Calculated properties

- zinc at the Σ3 (110) twist boundary in body-centered cubic molybdenum, one solute atom per 0.84 nm²: RPBE (remark: only its sign in r2SCAN was checked against measurements) Rice-Wang change in the work of separation per solute atom (negative if embrittling) (solute at its most stable site on either fracture surface) -0.92 eV
- Cl substituting for Co at the coincidence interface of B20 CoSi(001) with Ta-terminated WC-type TaN(0001), one solute atom per 1.54 nm², matched at 8:21 surface cells, rotated by 0°, TaN strained by -0.5% and -1.5%: RPBE (remark: the same calculation in r2SCAN missed its lab check; an idealized interface, with no sites tried inside the TaN; the interface was relaxed in a higher electronic state; the host has moments that may be an artifact; the conductor would break within itself first) Rice-Wang change in the work of separation per solute atom (negative if embrittling) (solute on the CoSi fracture surface) -4.51 eV
- B-doped (11-22)[1-100] symmetric tilt GB in hcp Ru, one solute atom per 0.95 nm²: r²SCAN (remark: only its sign was checked against measurements; the host has moments that may be an artifact) Rice-Wang change in the work of separation per solute atom (negative if embrittling) (solute at its most stable site on either fracture surface) -0.45 eV, change in the work of separation per area (solute at its most stable site on either fracture surface) -0.08 J/m²
- As occupying Si sites at the coincidence-lattice interface of tetragonal WSi2(110) against Ta-terminated TaN(0001) (WC structure), one solute atom per 0.71 nm², matched at 4:9 surface cells, rotated by 0.2°, TaN strained by 3.1% and 2.3%: r²SCAN (remark: this method missed its lab check; an idealized interface, with no sites tried inside the TaN; the host has moments that may be an artifact; the conductor would break within itself first) Rice-Wang change in the work of separation per solute atom (negative if embrittling) (solute on the WSi2 fracture surface) -0.90 eV, change in the work of separation per area (solute on the WSi2 fracture surface) -0.20 J/m²
- tin atom replacing nickel at the Σ3 [1-10](112) symmetric tilt grain boundary in NiAl of CsCl type, one solute atom per 0.80 nm²: RPBE (remark: not checked against measurements) Rice-Wang change in the work of separation per solute atom (negative if embrittling) (solute at its most stable site on either fracture surface) -3.28 eV
- oxygen impurity at the CSL Σ3 (111)[1-10] symmetric tilt boundary in face-centred cubic aluminum, one solute atom per 0.83 nm²: r²SCAN (remark: only its sign was checked against measurements) Rice-Wang change in the work of separation per solute atom (negative if embrittling) (solute at its most stable site on either fracture surface) -0.88 eV, change in the work of separation per area (solute at its most stable site on either fracture surface) -0.17 J/m²
- Al segregated at the Σ9 (114)[1-10] symmetric tilt grain boundary in fcc Ir, one solute atom per 1.25 nm²: RPBE (remark: only its sign in r2SCAN was checked against measurements; the parted cell's thin grains changed as it relaxed) Rice-Wang change in the work of separation per solute atom (negative if embrittling) (solute left where the cleavage finds it) -0.12 eV
- Ru at the Σ13 (510) symmetric tilt grain boundary about [001] in fcc Cu, one solute atom per 0.98 nm²: r²SCAN (remark: only its sign was checked against measurements) Rice-Wang change in the work of separation per solute atom (negative if embrittling) (solute at its most stable site on either fracture surface) 0.24 eV, change in the work of separation per area (solute at its most stable site on either fracture surface) 0.04 J/m²
- aluminum at the coincidence-lattice interface of copper (111) with the (0001) face of β-phase Si3N4, one solute atom per 0.50 nm², matched at 9:1 surface cells, rotated by 0°, Si3N4 strained by -0.3% and -0.3%: PBEsol (remark: the same calculation in r2SCAN missed its lab check; an idealized interface, with no sites tried inside the Si3N4; the conductor would break within itself first; the fracture surfaces are metastable) Rice-Wang change in the work of separation per solute atom (negative if embrittling) (solute on the Cu fracture surface) 0.10 eV
- manganese atom replacing aluminum at the Σ3 [1-10](111) symmetric tilt grain boundary in RhAl of CsCl type, one solute atom per 0.61 nm²: PBEsol (remark: not checked against measurements; the fracture surfaces are metastable) Rice-Wang change in the work of separation per solute atom (negative if embrittling) (solute at its most stable site on either fracture surface) 0.19 eV
- phosphorus substituted for aluminum at the coincidence-site-lattice (CSL) interface of NiAl(110) and Ru(0001), one solute atom per 0.93 nm², matched at 8:15 surface cells, rotated by 30°, Ru strained by -0.2% and -2.2%: r²SCAN (remark: this method missed its lab check; an idealized interface, with no sites tried inside the Ru; the conductor would break within itself first) Rice-Wang change in the work of separation per solute atom (negative if embrittling) (solute on the Ru fracture surface) -0.02 eV, change in the work of separation per area (solute on the Ru fracture surface) 0.00 J/m²
- molybdenum impurity at the CSL Σ3 (112)[1-10] symmetric tilt boundary in face-centred cubic rhodium, one solute atom per 0.71 nm²: RPBE (remark: only its sign in r2SCAN was checked against measurements) Rice-Wang change in the work of separation per solute atom (negative if embrittling) (solute left where the cleavage finds it) 0.24 eV
- F in an interstitial site at the commensurate WSi2(110)/TiN(111) interface, WSi2 in its tetragonal form and TiN with N termination, one solute atom per 0.71 nm², matched at 4:9 surface cells, rotated by 0.2°, TiN strained by 1.2% and 0.4%: r²SCAN (remark: this method missed its lab check; an idealized interface, with no sites tried inside the TiN) Rice-Wang change in the work of separation per solute atom (negative if embrittling) (solute on the TiN fracture surface) -0.84 eV, change in the work of separation per area (solute on the TiN fracture surface) -0.19 J/m²
- Te at the Σ9 (221)[1-10] symmetric tilt grain boundary in fcc Ag, one solute atom per 0.76 nm²: PBEsol (remark: only its sign in r2SCAN was checked against measurements) Rice-Wang change in the work of separation per solute atom (negative if embrittling) (solute at its most stable site on either fracture surface) -1.25 eV
- interfacial Si in the Ru(0001)/bcc-Ta(110) coincidence-lattice supercell, one solute atom per 0.76 nm², matched at 6:5 surface cells, rotated by 19.5°, Ta strained by 0.2% and -1.8%: PBEsol (remark: the same calculation in r2SCAN missed its lab check; an idealized interface, with no sites tried inside the Ta; the conductor would break within itself first) Rice-Wang change in the work of separation per solute atom (negative if embrittling) (solute on the Ta fracture surface) 0.39 eV
- titanium at the coincidence-lattice interface of molybdenum (110) with the (0001) face of β-phase Si3N4, one solute atom per 1.05 nm², matched at 15:2 surface cells, rotated by 19.5°, Si3N4 strained by 3.6% and 1.5%: RPBE (remark: the same calculation in r2SCAN missed its lab check; an idealized interface, with no sites tried inside the Si3N4) Rice-Wang change in the work of separation per solute atom (negative if embrittling) (solute on the Mo fracture surface) 0.49 eV
- Si substituting for Al at the coincidence interface of Al3Sc(111) with Ta-terminated WC-type TaN(0001), one solute atom per 0.87 nm², matched at 1:4 surface cells, rotated by 0°, TaN strained by -1.6% and -1.6%: PBEsol (remark: the same calculation in r2SCAN missed its lab check; an idealized interface, with no sites tried inside the TaN; the conductor would break within itself first) Rice-Wang change in the work of separation per solute atom (negative if embrittling) (solute on the TaN fracture surface) 0.72 eV
- S substituting for Al at the coincidence interface of Al3Sc(111) with Ti-terminated TiN(111), one solute atom per 0.87 nm², matched at 1:4 surface cells, rotated by 0°, TiN strained by -3.4% and -3.4%: RPBE (remark: the same calculation in r2SCAN missed its lab check; an idealized interface, with no sites tried inside the TiN; the conductor would break within itself first) Rice-Wang change in the work of separation per solute atom (negative if embrittling) (solute on the Al3Sc fracture surface) -0.95 eV
- S-for-Al substitution at the Σ5 (210)[001] symmetric tilt grain boundary in RuAl of CsCl type, one solute atom per 1.19 nm²: r²SCAN (remark: not checked against measurements; the host has moments that may be an artifact) Rice-Wang change in the work of separation per solute atom (negative if embrittling) (solute at its most stable site on either fracture surface) -0.87 eV, change in the work of separation per area (solute at its most stable site on either fracture surface) -0.12 J/m², free-surface segregation energy from a substitutional site in bulk RuAl (negative if bound) (solute at its most stable site on either fracture surface) -1.90 eV
- phosphorus at the coincidence-lattice interface between Ru(0001) and the Si-terminated (111) face of cubic 3C-SiC, one solute atom per 0.76 nm², matched at 4:3 surface cells, rotated by 30°, SiC strained by 1.4% and 1.4%: r²SCAN (remark: this method missed its lab check; an idealized interface, with no sites tried inside the SiC; includes a transfer of charge that parted faces wouldn't have) Rice-Wang change in the work of separation per solute atom (negative if embrittling) (solute on the SiC fracture surface) -1.34 eV, change in the work of separation per area (solute on the SiC fracture surface) -0.28 J/m²
- interstitial B at the NiAl(110)/Ta-terminated WC-type TaN(0001) interface, one solute atom per 1.51 nm², matched at 13:20 surface cells, rotated by 16.1°, TaN strained by 1.5% and -0.6%: PBEsol (remark: the same calculation in r2SCAN missed its lab check; an idealized interface, with no sites tried inside the TaN; the conductor would break within itself first) Rice-Wang change in the work of separation per solute atom (negative if embrittling) (solute on the TaN fracture surface) 0.60 eV
- Ru at the Mo(110)/α-quartz SiO2(0001) coincidence interface with O-terminated SiO2, one solute atom per 1.19 nm², matched at 17:6 surface cells, rotated by 4.7°, SiO2 strained by -0.9% and -4.3%: PBEsol (remark: the same calculation in r2SCAN missed its lab check; an idealized interface, with no sites tried inside the SiO2; the partner has distorted; the conductor would break within itself first; the fracture surfaces are metastable; the bare oxygen-rich face may have a lower form) Rice-Wang change in the work of separation per solute atom (negative if embrittling) (solute on the Mo fracture surface) -1.22 eV
- Mn_Co substitutional defect at the Σ11 (113) symmetric [1-10]-tilt grain boundary in fluorite CoSi2, one solute atom per 0.94 nm²: RPBE (remark: not checked against measurements; the fracture surfaces are metastable) Rice-Wang change in the work of separation per solute atom (negative if embrittling) (solute at its most stable site on either fracture surface) -0.31 eV
- carbon at the coincidence-lattice interface of copper (111) with the tantalum-terminated (0001) face of WC-type TaN, one solute atom per 0.66 nm², matched at 4:3 surface cells, rotated by 30°, TaN strained by -0.6% and -0.6%: PBEsol (remark: the same calculation in r2SCAN missed its lab check; an idealized interface, with no sites tried inside the TaN; the two sides sheared, so it depends on the coverage; the conductor would break within itself first) Rice-Wang change in the work of separation per solute atom (negative if embrittling) (solute on the TaN fracture surface) -0.68 eV